BeHgGeSe4 in I-4 | PBEsol | bulk modulus 43 GPa
Sc6As2PSb3 in C2/m | HSE12 | cell volume per atom 22.4 Å^3/atom
VCr2 in I4/mmm | r2SCAN+SOC | computed band gap E_g 0.00 eV
3C-SiC in F-43m, +4.5% (111) biaxial strain | WC | total energy per atom referenced to zero strain 69.03 meV/atom | average in-plane stress (tensile positive) 21.74 GPa